Simulation summary

At the HSE06 level, Co on Ga's site in wurtzite GaN [P63mc] (charge +1, spin 5/2, about C3v symmetry, nucleus: Ga with 4 N at 1.93 to 1.98 Å, 3.2 Å from the atom with the most spin, mean of 6 alike) (remark: the isotropic part lacks core polarization) shows a gallium-69 contact hyperfine constant of -3.34 MHz and a ⁶⁹Ga anisotropic hyperfine parameter b (A∥ = a + 2b) of 1.48 MHz.